Simulation summary

* O₃(ads) → O₂(ads) + O(ads) on acetylacetonate-covered Ir(111) (1.9 ligands/nm²), 1.61 nm² cell, acac: acetylacetonate: harmonic transition-state theory on optB88-vdW//rev-vdW-DF2 (remark: the same calculation in rev-vdW-DF2 missed its lab check on clean surfaces' barriers; an adsorbed state may be short-lived; no saddle was found on the path) base-10 logarithm of the per-site reverse rate constant in s⁻¹ at 300 °C and unit coverages -5.9
* dissociation of adsorbed SiH₂I₂ into adsorbed SiH₂I and I on the Br-covered, Si-terminated TaSi₂(10-12) surface (7.9 Br nm⁻²), cell cross-section 1.53 nm^2: harmonic transition-state theory on optB88-vdW//rev-vdW-DF2 (remark: the same calculation in rev-vdW-DF2 missed its lab check on clean surfaces' barriers; the surface itself rearranges; the layer rearranges into a higher form than its reference, and a lower one may exist; an adsorbed state may be short-lived; the layer has a lower arrangement that the search missed; may include a further rebuilding of the surface; only an estimate, as no saddle converged) base-10 logarithm of the per-site reverse rate constant in s⁻¹ at 300 °C and unit coverages -3.7
* the reaction SiH3CH3* → SiH2CH3* + H* on Si-terminated tetragonal MoSi2(112) precovered with 5.6 I per nm², 1.24 nm² cell: harmonic transition-state theory on optB88-vdW//rev-vdW-DF2 (remark: the same calculation in rev-vdW-DF2 missed its lab check on clean surfaces' barriers; the layer rearranges into a higher form than its reference, and a lower one may exist; the surface itself rearranges; the barrier may be far too high, as the path may not begin at the reactant's lowest pose; the search may have missed a lower arrangement of the layer) base-10 logarithm of the per-site reverse rate constant in s⁻¹ at 300 °C and unit coverages 6.9
* decomposition of adsorbed Al(CH₃)₂ClF to adsorbed Al(CH₃)ClF and adsorbed CH₃ on Al/Ru-terminated RuAl(110): harmonic transition-state theory on rev-vdW-DF2 (remark: this method missed its lab check on barriers; the barrier may be too low, as DFT didn't follow the whole path) base-10 logarithm of the per-site reverse rate constant in s⁻¹ at 300 °C and unit coverages 5.5
* Al(iPr-amd)(CH₃)₂* → Al(CH₃)₂* + iPr-amd* on the Al-terminated Ni₂Al₃(10-11) surface, iPr-amd: N,N'-diisopropylacetamidinate: harmonic transition-state theory on RPBE//rev-vdW-DF2 (remark: the saddle has no imaginary mode on a rigid slab; the barrier may be far too high, as the path may not begin at the reactant's lowest pose; the saddle is mainly another motion than the bond's breaking) base-10 logarithm of the per-site reverse rate constant in s⁻¹ at 300 °C and unit coverages 0.1, log10 of the reaction probability per gas-surface collision at 300 °C -15.9
* dissociation of adsorbed CH₃Br to adsorbed CH₃ and Br on Sc/Si-terminated ScSi(010) (unit cell with c < a < b): harmonic transition-state theory on r²SCAN+rVV10//rev-vdW-DF2 (remark: the same calculation in rev-vdW-DF2 missed its lab check on barriers) base-10 logarithm of the per-site reverse rate constant in s⁻¹ at 300 °C and unit coverages -12.1, log10 of the reaction probability per gas-surface collision at 300 °C 0.0
* reaction Mo(CH2CHCH2)Cp(CO)2* + O* → MoCp(CO)2* + CH2CH(CH2)O* on Mo(321): harmonic transition-state theory on optB88-vdW//rev-vdW-DF2 (remark: the same calculation in rev-vdW-DF2 missed its lab check on barriers; the path may rise further; the barrier may be far too high, as the path may not begin at the reactant's lowest pose; only an estimate, as no saddle converged) base-10 logarithm of the per-site reverse rate constant in s⁻¹ at 300 °C and unit coverages 3.2
* reaction NiCp(NO)* + H* → Ni(NO)* + CpH* on Ni(111): harmonic transition-state theory on r²SCAN+rVV10//rev-vdW-DF2 (remark: the same calculation in rev-vdW-DF2 missed its lab check on barriers; a ligand is bound by another atom than usual; the path's real top is probably higher; only an estimate, as no saddle converged) base-10 logarithm of the per-site reverse rate constant in s⁻¹ at 300 °C and unit coverages 7.5
* reaction Ti(cyclo[CCHCHCHCH])(CH3)2(Cp)* → Ti(CH3)2(Cp)* + cyclo[CCHCHCHCH]* on Si/Ti-terminated C54-TiSi2(131) (axes a < b < c): harmonic transition-state theory on RPBE//rev-vdW-DF2 base-10 logarithm of the per-site reverse rate constant in s⁻¹ at 300 °C and unit coverages -10.9
* reaction SiH3CH3* → CH3* + SiH3* on Si-terminated tetragonal WSi2(112) precovered with 4.8 CH3 per nm², cell cross-section 1.24 nm^2: harmonic transition-state theory on RPBE//rev-vdW-DF2 (remark: the surface itself rearranges; the layer rearranges into a higher form than its reference, and a lower one may exist; DFT didn't follow the whole path; further bonds break past the saddle) base-10 logarithm of the per-site reverse rate constant in s⁻¹ at 300 °C and unit coverages 4.1, log10 γ (reaction probability per gas-phase collision with the surface, no blocking by the layer, 300 °C) -30.2
* surface reaction HfI₄* + SiCl₃* → HfI₃* + SiCl₃I* on the Si-terminated HfSi(210) surface (axes b < c < a): harmonic transition-state theory on r²SCAN+rVV10//rev-vdW-DF2 (remark: the same calculation in rev-vdW-DF2 missed its lab check on barriers; an adsorbate has partly split; close to its periodic image, so may depend on the cell's size; the barrier may be too low, as DFT didn't follow the whole path; a much lower path may exist) base-10 logarithm of the per-site reverse rate constant in s⁻¹ at 300 °C and unit coverages 5.3
* the reaction CH3OH* → CH2OH* + H* on Ru(0001) precovered with 11.8 F per nm², 1.02 nm² cell: harmonic transition-state theory on r²SCAN+rVV10//rev-vdW-DF2 (remark: the same calculation in rev-vdW-DF2 missed its lab check on clean surfaces' barriers; the layer rearranges into a higher form than its reference, and a lower one may exist; the barrier may be too high, as the path starts above the reactants' lowest state) base-10 logarithm of the per-site reverse rate constant in s⁻¹ at 300 °C and unit coverages 11.8